With GGA-PBEsol, we obtain for Cu₂MgBaP₂ (P3̄m1) (-0.5% biaxial strain parallel to (112̄0)) a lowest optical phonon at the zone centre (negative if imaginary) of 76.28 cm⁻¹.

Calculations on L12 Ir₃Ta with GGA-PBEsol yield a lowest optical phonon at the zone centre (negative if imaginary) of 130.0 cm⁻¹.

With MACE-MPA-0 (machine-learned potential), we obtain for CaSnO3 (R-3) (-3% uniaxial strain along [11-20], other dimensions held) a lowest optical phonon at the zone centre (negative if imaginary) of 146.0 cm⁻¹.

With MACE-MPA-0 (machine-learned potential), we obtain for HgCd₂Mg₂Se₅ (Imm2) a lowest optical phonon at the zone centre (negative if imaginary) of 25.34 cm⁻¹.

With WC, we obtain for Na₂KP (Pmmn) a lowest optical phonon at the zone centre (negative if imaginary) of 55.88 cm⁻¹.

Calculations on Hf₂S (dihafnium sulfide) (P6₃/mmc) with HSE03 yield a lowest optical phonon at the zone centre (negative if imaginary) of 80.36 cm⁻¹.

Calculations on AlLiTe₂O₈ (C2/m) with r²SCAN+D3(BJ) yield a lowest optical phonon at the zone centre (negative if imaginary) of 103.4 cm⁻¹, a mean electronic relative permittivity of 3.453 and a long-wavelength refractive index (mean over directions) of 1.858.

Calculations on PbCl4 (I-42m) (at 1.5 GPa) with r²SCAN+D3(BJ) yield a lowest optical phonon at the zone centre (negative if imaginary) of 67.73 cm⁻¹.

With SevenNet-l3i5 (machine-learned potential), we obtain for Ni₃Rh₂ (Immm) (-1% biaxial strain parallel to (100)) a lowest optical phonon at the zone centre (negative if imaginary) of 92.21 cm⁻¹.

Calculations on AuLaO (P4/nmm) with vdW-DF yield a lowest optical phonon at the zone centre (negative if imaginary) of 46.47 cm⁻¹.

With MACE-MPA-0 (machine-learned potential), we obtain for Sc2GeTe (P63/mmc) a lowest optical phonon at the zone centre (negative if imaginary) of 74.95 cm⁻¹.

Calculations on ZnCuPtSc (I4̄m2) (lattice fixed to that of ScPtPdZn) with r²SCAN yield a lowest optical phonon at the zone centre (negative if imaginary) of 95.52 cm⁻¹.

With GGA-PBEsol, we obtain for Ru₄Mo₃Ti (P6̄m2) a lowest optical phonon at the zone centre (negative if imaginary) of -85.62 cm⁻¹.

With PET-OMat-S (machine-learned potential), we obtain for SnInAg₁₀ (C2/m) (+3% biaxial strain parallel to (001)) a lowest optical phonon at the zone centre (negative if imaginary) of 34.63 cm⁻¹.

With GGA-PBEsol, we obtain for Rh3NiAl4 (P4/mmm) a lowest optical phonon at the zone centre (negative if imaginary) of 98.11 cm⁻¹, a resistivity from phonons at 300 K (in the basal plane) of 8.626 μΩ cm, a resistivity from phonons at 300 K (along c) of 11.93 μΩ cm, an electron-phonon coupling constant λ of 0.277 and an electrons' mean free path at 300 K of 25.77 nm.

With MACE-MPA-0 (machine-learned potential), we obtain for Zn₂Pd₃Ti (P4/mmm) a lowest optical phonon at the zone centre (negative if imaginary) of 69.90 cm⁻¹.

Calculations on Hg₃SSe₂ (Cmc2₁) with Stillinger-Weber (force field) yield a lowest optical phonon at the zone centre (negative if imaginary) of 48.13 cm⁻¹.

With r²SCAN, we obtain for AlGaYN₃ (P6₃mc) a lowest optical phonon at the zone centre (negative if imaginary) of 19.57 cm⁻¹, a mean lattice thermal conductivity at 300 K of 30.21 W/(m K), a lattice thermal conductivity across the c axis at 300 K of 39.63 W/(m K), a lattice thermal conductivity along the c axis at 300 K of 11.38 W/(m K) and a mean lattice thermal conductivity at 300 K with a single isotope of each element of 30.75 W/(m K).

Calculations on GaAlAsSb (P3m1) with r²SCAN yield a lowest optical phonon at the zone centre (negative if imaginary) of 36.28 cm⁻¹.

Calculations on H₃OI (R3m) with r²SCAN+D3(BJ) yield a lowest optical phonon at the zone centre (negative if imaginary) of 150.7 cm⁻¹.

With GGA-PBEsol, we obtain for monoclinic hafnium dioxide (P2₁/c) (pressure: 4 GPa) a lowest optical phonon at the zone centre (negative if imaginary) of 131.6 cm⁻¹, a mean lattice thermal conductivity at 300 K of 14.48 W/(m K) and a mean lattice thermal conductivity at 300 K with a single isotope of each element of 14.54 W/(m K). Measurements on HfO2 (monoclinic, P21/c) at ambient pressure find a thermal conductivity of 1.67 W/(m K) (311 K).

Calculations on Y₂CN₂O₂ (P6₃/mmc) with r²SCAN yield a lowest optical phonon at the zone centre (negative if imaginary) of 19.42 cm⁻¹, a mean electronic relative permittivity of 3.795, a long-wavelength refractive index (mean over directions) of 1.948 and a birefringence (extraordinary less ordinary index) of 0.285.

With GGA-PBEsol, we obtain for PdCsBr₃ (C2/m) a lowest optical phonon at the zone centre (negative if imaginary) of 22.77 cm⁻¹.

With MACE-MPA-0 (machine-learned potential), we obtain for BiMg₂Li₃O₆ (C2/m) a lowest optical phonon at the zone centre (negative if imaginary) of 112.6 cm⁻¹.

With GGA-PBEsol, we obtain for SnAgNaMgS₄ (I4̄) (uniaxial strain ∥ [001]: +1.6%) a lowest optical phonon at the zone centre (negative if imaginary) of 48.48 cm⁻¹, a mean electronic relative permittivity of 5.631 and a long-wavelength refractive index (mean over directions) of 2.373.

Calculations on Pb₃Ge₅ (Amm2) with r²SCAN yield a lowest optical phonon at the zone centre (negative if imaginary) of 24.69 cm⁻¹.

With GGA-PBEsol, we obtain for RhLaP (I4₁md) a lowest optical phonon at the zone centre (negative if imaginary) of 84.86 cm⁻¹.

With r²SCAN, we obtain for PtSe (R3m) (+3% biaxial strain in the (0001) plane, other dimensions held) a lowest optical phonon at the zone centre (negative if imaginary) of 68.80 cm⁻¹.

Calculations on La2Co2AlSi (P4mm) with HISS yield a lowest optical phonon at the zone centre (negative if imaginary) of 101.7 cm⁻¹.

Calculations on W3NbC4 (Cmm2) with PET-MAD-S 1.6 (machine-learned potential) yield a lowest optical phonon at the zone centre (negative if imaginary) of 166.2 cm⁻¹.

Calculations on AlInS₂ (C2/c) (lattice fixed to that of InAlSe₂) with PET-MAD-S 1.6 (machine-learned potential) yield a lowest optical phonon at the zone centre (negative if imaginary) of 25.55 cm⁻¹.

With rVV10, we obtain for Sc₃GaSe₃Te₃ (Pm) a lowest optical phonon at the zone centre (negative if imaginary) of 41.62 cm⁻¹.